r2SCAN run on Li4Zn4AsP3 (P-43m) (remark: doubtful: it includes the strain energy of another functional's geometry) finished: mixing enthalpy with respect to F-43m LiZnP and F-43m LiZnAs = 3.630 meV/atom